Computed values

Q: What does DFT (r2SCAN) give for CsAsSTe [No. 160]?
A: The heat of formation is -0.50 eV/atom.